Calculated properties

At the ωB97M(2)//PBE0-D3(BJ) level, gaseous MoF4 shows an energy of the broken-symmetry singlet relative to the triplet of 36.7 kJ mol⁻¹.

At the ωB97M-V/SMD//B3LYP-D4 level, the second transition state in the aqueous cleavage of the In-O bond of In(OH)2(H2O)-OZn(OH)(H2O)2 (a cluster model of an oxide of In, Ga, Zn or Sn, such as IGZO or ITO) by HF (3 further explicit waters, etchant at 1 mol/L, a path on which the metal first binds the new group; at this point: 2 H transfers) shows a Wiberg bond order between the central In and the leaving O of 0.26, a central In atomic charge (IAO) of 1.59 e and an IAO atomic charge on the departing O atom of -0.88 e.